Simulation summary

HSE06 ΔSCF gives a Ga atom (bonded to 3 N at 1.85 to 1.87 Å; 2.4 Å from the defect's centre; 1.8 Å into the GaN from the interface at the N face (000-1) of GaN) at an N vacancy (charge +3; 0.9 Å into the GaN from the interface at the N face (000-1) of GaN) in a stack of Al2O3 on (0001)-oriented GaN (remark: atoms' shifts narrowly missed their lab check; one small model of the interface; the glass has partly ordered) a Ga 2p XPS chemical shift relative to the average binding energy inside defect-free GaN of 2.12 eV.